Within phonons alone in PBEsol, at 300 K, CaOsSi (space group P4/nmm) is found to have a mean free path of electrons at 300 K of 6.5 nm.
P₃Pt₄SiSr₄ (space group R3, no. 146) was studied in phonons alone in PBEsol, at 300 K, where its mean free path of electrons at 300 K equals 1.8 nm.
Within phonons alone in PBEsol, at 300 K, AsBi₂SeTh₂ (space group P4mm, no. 99) is found to have a mean free path of electrons at 300 K of 20.7 nm.
Within phonons alone in PBEsol, at 300 K, Hf₂NSn MAX phase is found to have a mean free path of electrons at 300 K of 8.3 nm.
Within phonons alone in r2SCAN, at 300 K, Co₄InPa₄Sn₃ (space group P4̄3m, no. 215) is found to have a mean free path of electrons at 300 K of 2.8 nm.
RhIrAl2 (space group P4/mmm) was studied in phonons alone in PBEsol, at 300 K, where its mean free path of electrons at 300 K equals 59.7 nm.
BMg (space group P6₃/mmc, no. 194) was studied in phonons alone in PBEsol, at 300 K, where its mean free path of electrons at 300 K equals 26.9 nm.
Within phonons alone in PBEsol, at 300 K, PoSTc (space group F4̄3m, no. 216) is found to have a mean free path of electrons at 300 K of 28.2 nm.
Within phonons alone in PBEsol, at 300 K, YMgHg2 (space group Fm-3m) is found to have a mean free path of electrons at 300 K of 13.6 nm.
Within phonons alone in PBEsol, at 300 K, CGaTa₂ MAX phase (space group P6₃/mmc, no. 194) is found to have a mean free path of electrons at 300 K of 7.8 nm.
NaSrHg2Sn2 (space group P-6m2) was studied in phonons alone in PBEsol, at 300 K, where its mean free path of electrons at 300 K equals 5.2 nm.
Within phonons alone in PBEsol, at 300 K, ReBe2 (space group Fd-3m) is found to have a mean free path of electrons at 300 K of 7.4 nm.
Within phonons alone in PBEsol, at 300 K, Li₆PoTl (space group R3̄m, no. 166) is found to have a mean free path of electrons at 300 K of 7.1 nm.
Within phonons alone in r2SCAN, at 300 K, PtTcTi₂ (space group Fm3̄m, no. 225) is found to have a mean free path of electrons at 300 K of 3.3 nm.
Within phonons alone in PBEsol, at 300 K, NPdSr (space group P4₂/mmc, no. 131) is found to have a mean free path of electrons at 300 K of 28.9 nm.
Within phonons alone in PBEsol, at 300 K, HfTaC2 (space group P4/mmm) is found to have a mean free path of electrons at 300 K of 7.1 nm.
Within phonons alone in PBEsol, at 300 K, LiNiZnSi (space group F-43m) is found to have a mean free path of electrons at 300 K of 12.6 nm.
B₂TcTi₂ (space group P4/mbm, no. 127) was studied in phonons alone in PBEsol, at 300 K, where its mean free path of electrons at 300 K equals 22.0 nm.
IrLi₃Pd₂ (space group P6̄m2, no. 187) was studied in phonons alone in PBEsol, at 300 K, where its mean free path of electrons at 300 K equals 21.2 nm.
HW (space group P6₃/mmc, no. 194) was studied in phonons alone in PBEsol, at 300 K, where its mean free path of electrons at 300 K equals 6.8 nm.
Sc3SnB (space group Pm-3m) was studied in phonons alone in PBEsol, at 300 K, where its mean free path of electrons at 300 K equals 10.7 nm.
Within phonons alone in r2SCAN, at 300 K, Be₂PdRh (space group Fm3̄m, no. 225) is found to have a mean free path of electrons at 300 K of 29.2 nm.
Within phonons alone in PBEsol, at 300 K, Ag₂Y (space group I4/mmm, no. 139) is found to have a mean free path of electrons at 300 K of 16.1 nm.
Within phonons alone in PBEsol, at 300 K, YSc2ZrN4 (space group R3m) is found to have a mean free path of electrons at 300 K of 11.6 nm.